Computed values

Task: estimate the DFT-r2SCAN result for YScAu4 (space group #12) (remark: without LO-TO splitting).
Answer: ω_max(Γ) 233 1/cm